DFT results

Task: estimate the ωB97M-V/SMD//B3LYP-D4 result for the first transition state in the aqueous cleavage of the Si-O bond of Si(OH)-O at a bridgehead of the cage Si(OSiH2O)3SiH (a cluster model of SiO2) by water (helped by H3PO4) (3 further explicit waters, etchant at 1 mol/L, associative path; at this point: Si-O forms and H transfer).
Answer: WBI(Si–O_leaving) 0.67, charge of the central Si in Knizia's intrinsic atomic orbital scheme 1.86 e, IAO atomic charge on the departing O atom -1.01 e and Si-O Wiberg bond order (forming bond) 0.42

Q: What does ωB97M-V/SMD//B3LYP-D4 give for the second intermediate in the aqueous cleavage of the Si-O bond of SiF-O at a corner of the prism Si6O9, on the edge between its two triangles, whose other corners bear H (a cluster model of SiO2) by water (helped by H3PO4) (3 further explicit waters, etchant at 1 mol/L, associative path; at this point: adduct)?
A: The WBI(Si–O_leaving) is 0.62, the charge of the central Si in Knizia's intrinsic atomic orbital scheme is 1.91 e and the IAO atomic charge on the departing O atom is -1.00 e.

Q: What does ωB97M-V/SMD//B3LYP-D4 give for the third TS in the Si-O bond-breaking reaction between H2PO4⁻(aq) and the SiO2 model cluster Si(OSiH3)(OH)2-OH (3 further explicit waters, etchant at 1 mol/L, associative path; at this point: Si-O breaks)?
A: The WBI(Si–O_leaving) is 0.23, the charge of the central Si in Knizia's intrinsic atomic orbital scheme is 1.90 e and the IAO atomic charge on the departing O atom is -0.76 e.

Q: What does ωB97M-V/SMD//B3LYP-D4 give for intermediate 1 in the scission of the Si-O bond of SiO2 (cluster model Si(OSiH3)F2-OSiH3) by H3PO4 in an aqueous medium (2 further explicit waters, etchant at 1 mol/L, associative path; at this point: adduct)?
A: The WBI(Si–O_leaving) is 0.68, the charge of the central Si in Knizia's intrinsic atomic orbital scheme is 1.97 e and the IAO atomic charge on the departing O atom is -1.00 e.

Q: What does ωB97M-V/SMD//B3LYP-D4 give for the intermediate in the aqueous cleavage of the Si-O bond of Si(CH3)2(OH)-OSiH3 (a cluster model of a low-k organosilicate) by HO2⁻ (keeping its O-O bond) (3 further explicit waters, etchant at 1 mol/L, associative path; at this point: adduct)?
A: The WBI(Si–O_leaving) is 0.49, the charge of the central Si in Knizia's intrinsic atomic orbital scheme is 1.64 e and the IAO atomic charge on the departing O atom is -1.02 e.

Q: What does ωB97M-V/SMD//B3LYP-D4 give for the first intermediate in the aqueous cleavage of the Si-O bond of Si(OH)2F-OH by water (3 further explicit waters, in pure water, associative path; at this point: adduct)?
A: The WBI(Si–O_leaving) is 0.68, the charge of the central Si in Knizia's intrinsic atomic orbital scheme is 1.93 e and the IAO atomic charge on the departing O atom is -0.89 e.

Q: What does ωB97M-V/SMD//B3LYP-D4 give for the second intermediate in the aqueous cleavage of the Si-O bond of Si(OH)2-O in the ring Si(OH)2O(SiH2O)4 (a cluster model of SiO2) by H3PO4 with H3O⁺ (3 further explicit waters, etchant at 1 mol/L, its parts already together, associative path; at this point: adduct)?
A: The WBI(Si–O_leaving) is 0.37, the charge of the central Si in Knizia's intrinsic atomic orbital scheme is 1.88 e and the IAO atomic charge on the departing O atom is -0.85 e.

Q: What does ωB97M-V/SMD//B3LYP-D4 give for the second intermediate in the aqueous cleavage of the Si-O bond of Si(OH)3-OB(OH)3⁻ (a cluster model of borosilicate glass) by two HF (3 further explicit waters, etchant at 1 mol/L, its parts already together, associative path; at this point: adduct)?
A: The WBI(Si–O_leaving) is 0.38, the charge of the central Si in Knizia's intrinsic atomic orbital scheme is 1.92 e, the IAO atomic charge on the departing O atom is -0.73 e and the Wiberg bond index (WBI) for the new Si-F bond is 0.51.

Q: What does ωB97M-V/SMD//B3LYP-D4 give for the fifth transition state in the aqueous cleavage of the Si-O bond of Si(NH2)3-OSiH3 (a cluster model of silicon oxynitride) by HF with HCl (3 further explicit waters, etchant at 1 mol/L, its parts already together, associative path; at this point: Si-O breaks)?
A: The WBI(Si–O_leaving) is 0.18, the charge of the central Si in Knizia's intrinsic atomic orbital scheme is 1.82 e and the IAO atomic charge on the departing O atom is -0.88 e.

Task: estimate the ωB97M-V/SMD//B3LYP-D4 result for the third transition state in the aqueous cleavage of the Si-O bond of Si(CH2CH2CF3)(OH)2-OSiH3 (a cluster model of a low-k film or a silane's monolayer) by HF with H3O⁺ (3 further explicit waters, etchant at 1 mol/L, its parts already together, associative path; at this point: H transfer).
Answer: WBI(Si–O_leaving) 0.34, charge of the central Si in Knizia's intrinsic atomic orbital scheme 1.85 e and IAO atomic charge on the departing O atom -0.85 e

Task: estimate the ωB97M-V/SMD//B3LYP-D4 result for the intermediate in the aqueous cleavage of the Si-O bond of Si(CH3)2-O in the ring Si(CH3)2O(SiH2O) (a cluster model of a low-k organosilicate) by HF (3 further explicit waters, etchant at 1 mol/L, associative path; at this point: adduct) (remark: a structure keeps a stray imaginary mode).
Answer: WBI(Si–O_leaving) 0.61, charge of the central Si in Knizia's intrinsic atomic orbital scheme 1.69 e, IAO atomic charge on the departing O atom -0.98 e and Wiberg bond index (WBI) for the new Si-F bond 0.45

Task: estimate the ωB97M-V/SMD//B3LYP-D4 result for aqueous-phase SiH(CH3)2-OSiH3 (before the bond indicated by the dash is attacked).
Answer: WBI(Si–O_leaving) 0.71, charge of the central Si in Knizia's intrinsic atomic orbital scheme 1.42 e, IAO atomic charge on the departing O atom -1.01 e, orbital energy of the HOMO -10.394 eV and LUMO energy (may be a diffuse state) 1.067 eV

Task: estimate the ωB97M-V/SMD//B3LYP-D4 result for the first intermediate in the aqueous cleavage of the Si-O bond of Si(OH)2F-OSi(OH)3 (a cluster model of SiO2) by water (helped by HF) (3 further explicit waters, etchant at 1 mol/L, associative path; at this point: adduct).
Answer: WBI(Si–O_leaving) 0.56, charge of the central Si in Knizia's intrinsic atomic orbital scheme 1.93 e and IAO atomic charge on the departing O atom -1.05 e